Calculated properties

PET-OMAD-S (machine-learned potential) gives ScIn2GaN4 [Cm] a volume of 14.1 Å³ per atom.
MACE-MPA-0 (machine-learned potential) predicts that AlBN2 [R3m] has a volume of 8.3 Å³ per atom.